At the PBEsol level, the step edge parallel to [011] between (100) terraces of platinum (Pt) in Fm-3m (vicinal (11 -1 1), 15.2 Å terraces, step height 1 ML, no reconstruction, Pt site with CN = 7 for r_cut = 3.32 Å) shows an outward displacement from the bulk site (normal to the vicinal surface) of -0.21 Å, a mean change in its bond lengths from the bulk of -2.4 % and a centre of its occupied d states (relative to the Fermi level) of -2.65 eV.
According to DD-PBE0 on r2SCAN+rVV10 geometries, BaTiO3 perovskite, 1 Ba replaced by K and 1 Ti replaced by Ta, 8 formula units (space group Cm, single quasi-random configuration, relaxed stress-free cell) (remark: not checked against measurements) has a computed band gap of 3.78 eV.
According to r2SCAN+rVV10, the band of the bend of CH bonded to two C and two Ta (mixed with the skeletal bend at CH bonded to two C and two Ta; the 8th highest in wavenumber of 9 such; one mode per cell) at the reacting site after the step RuCp2 → Ru(C5H5)* + C5H5* on uncovered (110) face of tantalum (cell area 1.2 nm²) (remark: the product may have lower forms) has a share of the named motion in the band of 50 %.
According to HSE06 on r2SCAN geometries, an O atom (bonded to 3 In and 2 Ga; 3.36 Å from the defect) at an O vacancy (charge 0; the missing O was bonded to 2 In and 2 Ga; nearest metals Ga at 1.6 Å, Ga at 1.7 Å, In at 2.6 Å, In at 2.8 Å and Ga at 3.4 Å) in amorphous In-Ga oxide (In:Ga = 2:1) (remark: such values missed their lab check; a learned potential made the glass; includes a lasting rearrangement of the glass) has a quadrupole coupling C_Q of ¹⁷O of 2.30 MHz.
At the r²SCAN level, Zr diffusion via vacancies in iridium monosilicide (IrSi) in Pnma (substitutional on the Ir site, paired with an Ir vacancy, b < a < c setting) (remark: this method missed its lab check; may not be converged with the cell's size) shows an activation energy of diffusion at a fixed vacancy concentration of 1.94 eV.
According to optB88-vdW//rev-vdW-DF2, CH3CH(CH3)OH(ads) → CH3CH(CH3)O(ads) + H(ads) on Mo(110) at a PhEt precoverage of 1.7 nm⁻² (1.75 nm² cell, PhEt: ethylbenzene) (remark: the same calculation in rev-vdW-DF2 missed its lab check on clean surfaces' barriers; the search may have missed a lower arrangement of the layer; the clean surface's cell may differ in width) has an energy of the transition state less that on the clean surface, both relative to the gas of 0.13 eV.
According to RPBE ΔSCF on r2SCAN+rVV10 geometries, a C atom (bonded to H, 2 C and Mo, and to Ru of the surface; C-C 1.47 Å, C-Mo 2.41 Å, C-surface Ru 2.25 Å) of intact adsorbed Mo(C6H6)2 on uncovered (0001) face of ruthenium (surface coverage 0.99 nm⁻²) (remark: its lab check passed, but had no case like this; partly dissociated, with a bond stretched by over 18%; at best metastable, as a reacted form is lower) has a core-level C 1s binding energy (from the Fermi level, calibrated to one measured line) of 284.34 eV.
At the LAK on r2SCAN geometries level, an O atom (bonded to 4 In; 3.28 Å from the defect) at interstitial H (charge -1; as a hydroxyl; nearest metals In at 2.6 Å, In at 2.7 Å, In at 2.9 Å, In at 3.2 Å and In at 3.2 Å) in amorphous In2O3 (remark: such values missed their lab check; a learned potential made the glass; metals trap two of the electrons, and in HSE06 such forms are almost never as stable as charge +1; includes a lasting rearrangement of the glass) shows a quadrupole coupling C_Q of ¹⁷O of 2.07 MHz.
According to PBEsol, aluminum phosphide (AlP) in F-43m (under [100] uniaxial tensile stress) (remark: past the first instability in r2SCAN) has a true tensile stress (at 32.5% tensile strain) of 29.9 GPa, a true tensile stress (at 35% tensile strain) of 29.7 GPa and a true tensile stress (at 37.5% tensile strain) of 27.2 GPa.
According to HSE06, Ga on As's site next to Ga on As's site in zinc-blende GaAs in F-43m (charge 0, spin 1, about Cs symmetry, nucleus: Ga with 3 As at 2.44 to 2.52 Å and 1 Ga at 2.56 Å, 2.56 Å from the atom with the most spin, mean of 2 alike) (remark: the ground state is unsure; the isotropic part lacks core polarization) has a principal ⁶⁹Ga hyperfine value (smallest in size) of 16.3 MHz, a principal ⁶⁹Ga hyperfine value (middle in size) of 17.7 MHz and a principal ⁶⁹Ga hyperfine value (largest in size) of 29.1 MHz.
At the PBEsol level, a single In adatom at a close-packed step of Ir(100) (remark: the same calculation in r2SCAN+rVV10 missed its lab check on barriers) shows a hopping barrier on the upper terrace of 0.610 eV, a hopping barrier along the step's foot of 0.446 eV, a barrier for descending the step by a hop, from its upper edge of 0.845 eV and a Ehrlich-Schwoebel barrier by a hop (descent saddle less terrace saddle) of 0.265 eV.
At the LAK on r2SCAN geometries level, an In atom (bonded to 6 O; 2.61 Å from the defect) at interstitial H (charge +1; as a hydroxyl; nearest metals Ga at 2.5 Å, In at 2.6 Å, In at 2.6 Å, In at 2.9 Å and In at 3.1 Å) in amorphous In-Ga-Zn oxide (In:Ga:Zn = 5:1:3) (remark: such values missed their lab check, which had only other elements; a learned potential made the glass) shows a quadrupole coupling C_Q of ¹¹⁵In of 115 MHz.
At the r2SCAN with half a core hole level, an O atom (of a hydroxyl; neighbours In at 2.25 Å (which has 6 O), In at 2.25 Å (6 O), In at 2.63 Å (6 O); H at 0.972 Å; 0.97 Å from the defect) at interstitial H (charge +1; as a hydroxyl; nearest metals Ga at 2.5 Å, In at 2.5 Å, In at 2.6 Å, In at 2.6 Å and In at 3.1 Å) in a-InGaO (In:Ga = 3:1) (remark: such values missed their lab check; a learned potential made the glass) shows a shift of the onset of the O K-edge absorption (relative to the same atom without the defect) of 2.36 eV and a shift of the centroid of the O K-edge absorption (relative to the same atom without the defect) of 1.58 eV.
According to PBE0-D3(BJ)//ωB97X-D3(BJ), the gas-phase protolysis Ta(CH3)3Cl2 + CH3CH2OH → Ta(CH3CH2O)(CH3)2Cl2 + CH4 (remark: the same calculation in ωB97M-V missed its lab check on activation energies) has an activation enthalpy at 298 K (from separated reactants, singlet path) of 23.5 kJ/mol.
According to r2SCAN ΔSCF on r2SCAN+rVV10 geometries, a Mo atom (in C4MoO4; bonded to 4 C, and to 2 Ti of the surface) of reacted Mo(CO)6 (split into C4MoO4 (on Ti), C (on Ti), O (on Ti) and CO (on Ti)) on uncovered (0001) face of titanium (surface coverage 0.84 nm⁻²) (remark: not checked against measurements; other products may be lower; less sure for a transition metal in a compound) has a core-level Mo 3d5/2 binding-energy shift (relative to Mo bonded to 6 C in gaseous hexacarbonylmolybdenum, after adding the adsorbate-free surface's work function) of -2.46 eV, an initial-state part of the Mo 3d5/2 shift (relative to Mo bonded to 6 C in gaseous hexacarbonylmolybdenum, after adding the adsorbate-free surface's work function) of 0.33 eV and a final-state (screening) part of the Mo 3d5/2 shift (relative to Mo bonded to 6 C in gaseous hexacarbonylmolybdenum, after adding the adsorbate-free surface's work function) of -2.79 eV.
According to ωB97M-V with measured sublimation enthalpies and rev-vdW-DF2's formation energy of the solid, the reaction Mo((CH3)3CN)2(N(CH3)2)2(g) + 2 SiH4(g) → MoSi2(s) + 2 CH3C(CH2)CH3(g) + 4 HCN(g) + 9 H2(g) (remark: this method missed its lab check) has a reaction enthalpy at 298 K of 4.06 eV.